First-principles data

B1WC run on Cu2HfSe2S (P21/m, monoclinic) finished: theoretical bandgap energy = 1.28 eV
hybrid DFT (HSE06) run on ordered Rb0.5K2.5P(11-20) surface (P3m1, trigonal), film thickness 11.3 Å finished: theoretical bandgap energy = 0.41 eV